Computed values

crystal & symmetry & system & functional & remark & result \\
\hline
La₂ScAlO₆ & P4/mmm & - & PBE & - & energy of formation -3.28 eV/atom \\
cubic LaFeO₃ & Pm3̄m & - & r2SCAN+rVV10 & - & theoretical band gap 0.00 eV \\
CdHg2Zn2Te5 & Imm2 & +2.25% uniaxial strain along [100] & PBEsol & - & energy relative to the unstrained cell 2.274 meV/atom; uniaxial stress, positive in tension 1.019 GPa \\
HfSnSe₄ & R3̄m & at 6 GPa & PET-MAD-S 1.6 (machine-learned potential) & - & volume 21.0 Å³/atom \\
Tl₂TeCl₆ & Fm3̄m & +2% uniaxial strain along [001], other dimensions held & PBE & - & hole mass (harmonic mean over directions) 3.966 m_e \\
HfMoCSi & R3m & on the lattice of NbMoCSi & LDA & - & density of states within about 0.2 eV of the Fermi level 0.550 states/eV per atom; mean Fermi velocity 3.658 10⁵ m/s \\
Ti3O & P312 & +2% biaxial strain in the (0001) plane & PBEsol & - & strain normal to the (0001) plane -1.109 % \\
TlGaSb₂ & P4/mmm & - & PBE & - & density of states within about 0.2 eV of the Fermi level 0.489 states/eV per atom \\
CoNiGeSi & Pmc2₁ & -4.5% uniaxial strain along [100], other dimensions held & rev-vdW-DF2 & - & density of states within about 0.2 eV of the Fermi level 0.337 states/eV per atom \\
Ga₈SnGeO₁₆ & P1̄ & -3% biaxial strain in the (010) plane & PBEsol & - & energy relative to the unstrained cell 18.58 meV/atom; mean in-plane stress, positive in tension -8.862 GPa \\
FeI2 & - & sheet, -1.2% biaxial strain in its plane & HSE03 & doubtful: this k-mesh is coarse for a metal & work function 5.13 eV \\
Sc₂InGaO₆ & R3 & +3% uniaxial strain along [1-100] & PBEsol & - & mean electron mass 0.42 m_e \\
In₂GaP₃ & Imm2 & - & GLLB-SC & - & mean electron mass 0.11 m_e \\
CoCu2Al & Immm & +0.75% biaxial strain in the (001) plane & PBEsol & - & volume 11.6 Å³/atom \\
CsKAgGaCl₆ & P4₂/mmc & - & PBEsol & - & volume 25.9 Å³/atom \\
Pb₃Ti₂SnO₉ & P4mm & - & PBEsol & - & energy of formation -2.08 eV/atom \\